Compound, Case, Theory, Remark, Electric quadrupole coupling constant C_Q of the O-17 nucleus [MHz], Electric field gradient asymmetry parameter
"a-InGaZnO4 (low density, 5.53 g/cc)", "O atom (bonded to 3 In and 1 Zn; 3.54 Å from the defect) at interstitial H (charge -1; as a hydroxyl; nearest metals Zn at 2.4 Å, Zn at 2.5 Å, Zn at 2.6 Å, In at 3.3 Å and Ga at 3.4 Å)", r2SCAN, "such values missed their lab check; a learned potential made the glass; it may ionize in a larger cell; metals trap two of the electrons, and in HSE06 such forms are almost never as stable as charge +1; includes a lasting rearrangement of the glass", 2.87, 0.66